Computed values

We ran HSE06 hybrid DFT on NiZr$_{2}$Te$_{4}$ (space group Cm) and found that its calculated band gap is 0.00 eV.
When AlTa$_{7}$N$_{8}$ (space group Fm$\bar{3}$m) is calculated with r2SCAN meta-GGA, the bulk modulus B$_{0}$ is 338 GPa.
When MnCo7 (space group Im-3m) is calculated with r2SCAN meta-GGA, the bulk modulus B$_{0}$ is 192 GPa.
We ran r2SCAN meta-GGA on CoRh$_{2}$ (space group Cm) and found that its mass per unit volume is 11.24 g/cm3, its formation energy ΔE$_{cp}$ relative to the most competing phases is 40 meV atom⁻¹, its E$_{coh}$ is 5.18 eV atom⁻¹ and its density of states at the Fermi level is 1.05 per eV per atom.
We ran r2SCAN+U on Ca$_{4}$MnO$_{5}$ (space group I4/m) and found that its max. atomic moment is 4.33 Bohr magnetons, its μ_0M_s is 0.00 T and its energy by which FM order is favored over the best competing order is -10 meV per magnetic atom.
When Li$_{3}$Mg$_{5}$GeSb$_{3}$ (space group R3m) is calculated with r2SCAN meta-GGA, the atomic volume is 23.6 Å3/atom.
We ran r2SCAN, on the structure from r2SCAN on ThOTe (space group P4/nmm) and found that its r2SCAN electronic dielectric constant ε$_{∞}$ is 8.16.
We ran r2SCAN meta-GGA on Mn6ZnGeN2 (space group P4/mmm) and found that its ΔE$_{f}$ is -0.38 eV atom⁻¹.